Calculated properties

LDA predicts that L12 FeNi$_3$ (#221) has a spin polarisation near the Fermi level of -61.97 % and a largest spin moment on one atom of 2.706 μB. Experiment gives it an ordered moment of 2.97 μB (Cu3Au type, for Fe, ordered, neutron diffraction).

r²SCAN gives magnetite (Fe$_3$O$_4$) (#227) (ε$_{biax}$ = +1.6% in the (001) plane) (remark: doubtful: the average over energy may be far from the value at the Fermi level itself, and can even change the other way) a spin polarisation near the Fermi level of -75.92 %.

PBE predicts that Co$_6$Ga$_2$Mn$_3$Sn (#164) (keeping the Mn$_3$Co$_6$Ga$_2$Ge lattice) (remark: doubtful: the average over energy may be far from the value at the Fermi level itself, and can even change the other way) has a spin polarisation near the Fermi level of 65.52 %.

PBEsol predicts that Co$_4$Fe$_3$Mn (#8) (+2.4% biaxial (001) strain at constant perpendicular cell length) has a spin polarisation near the Fermi level of -36.88 %, a largest spin moment on one atom of 2.787 μB and a mean in-plane stress, positive in tension of 10.18 GPa.

LDA gives BiMnO$_3$ (#161) a spin polarisation near the Fermi level of 100 % and a largest spin moment on one atom of 3.875 μB. When BiMnO3 (monoclinic perovskite, C2) is measured, the ordered moment is 3.2 μB (for Mn, 20 K, neutron powder diffraction).

PBEsol gives Cu2SiO4 (I41/amd) (+1.5% uniaxial strain along [001], other dimensions held) a spin polarisation near the Fermi level of -5.13 %, a largest spin moment on one atom of 0.577 μB and an energy relative to the unstrained cell of -0.240 meV/atom.

LDA gives La$_2$O$_6$RuV (#123) a spin polarisation near the Fermi level of 49.36 %.

PBE predicts that AgCoCs$_2$F$_6$ (#225) has a spin polarisation near the Fermi level of -69.92 % and a largest spin moment on one atom of 2.825 μB.

PBEsol gives CdCuO$_2$ (#156) (uniaxial [0001] strain of +1.6%) a spin polarisation near the Fermi level of -29.88 %, an energy relative to the unstrained cell of 1.168 meV/atom and a uniaxial stress, positive in tension of 1.643 GPa.

PBE gives HfO$_8$TiV$_2$ (#35) (uniaxial [100] strain of +1.2%) (remark: doubtful: the average over energy may be far from the value at the Fermi level itself, and can even change the other way) a spin polarisation near the Fermi level of 94.29 %.

PBE+U gives La$_2$MoN$_2$O$_2$ (#187) (at 2.5 GPa) (remark: doubtful) a spin polarisation near the Fermi level of -30.99 %.

PBEsol gives Ag$_2$Ni$_3$ (#166) a spin polarisation near the Fermi level of -68.81 %.

PBEsol predicts that FeLi$_2$O$_3$ (#12) (remark: doubtful: the average over energy may be far from the value at the Fermi level itself, and can even change the other way) has a spin polarisation near the Fermi level of -99.58 %.

r²SCAN gives CoTiF6 (Fm-3m) (on the lattice of CoZrF6) a spin polarisation near the Fermi level of -100 % and a largest spin moment on one atom of 2.698 μB.

r2SCAN+rVV10 gives V2STe2 (P-6m2) a spin polarisation near the Fermi level of 63.50 % and a largest spin moment on one atom of 1.986 μB.

r²SCAN predicts that CoLaO$_2$Te (#25) has a spin polarisation near the Fermi level of -50.26 % and a largest spin moment on one atom of 2.326 μB.

PBEsol predicts that Pr2CuO4 (I4/mmm) (-3% uniaxial strain along [100], other dimensions held) has a spin polarisation near the Fermi level of 96.13 %, a largest spin moment on one atom of 1.680 μB and a uniaxial stress, positive in tension of -9.758 GPa. In the lab, unstrained Pr2CuO4 (I4/mmm) shows an ordered moment of 0.4 μB (for Cu, neutron scattering).

PBE predicts that SrCaFe2Bi4 (P4mm) (remark: not the ground state) has a spin polarisation near the Fermi level of -43.94 % and a largest spin moment on one atom of 2.679 μB.

PBE predicts that Cu$_3$O$_{12}$Ti$_4$Y (#204) (uniaxial [111] strain of +0.8%) (remark: doubtful: the average over energy may be far from the value at the Fermi level itself, and can even change the other way) has a spin polarisation near the Fermi level of -74.04 %.

PBE predicts that O$_6$RuSr$_2$Ti (#87) (ε$_{biax}$ = -2.4% in the (100) plane) has a spin polarisation near the Fermi level of -68.47 %, a largest spin moment on one atom of 1.357 μB and a mean in-plane stress, positive in tension of -8.387 GPa.

optB88-vdW predicts that brucite-type CoH$_2$O$_2$ has a spin polarisation near the Fermi level of -99.92 % and a largest spin moment on one atom of 2.616 μB.

PBEsol predicts that Co$_4$FePt$_3$ (#139) (+3% biaxial (001) strain at constant perpendicular cell length) (remark: doubtful) has a spin polarisation near the Fermi level of -71.75 % and an energy relative to the unstrained cell of 35.10 meV/atom.

MS2 gives Ba2VNbO6 (P4/mmm) (+1.5% uniaxial strain along [001], other dimensions held) a spin polarisation near the Fermi level of 83.61 %.

PBEsol gives CdCu$_2$O$_4$Sn (#164) (+3.6% biaxial (0001) strain at constant perpendicular cell length) a spin polarisation near the Fermi level of -41.02 %, a largest spin moment on one atom of 0.186 μB and a mean in-plane stress, positive in tension of 5.800 GPa.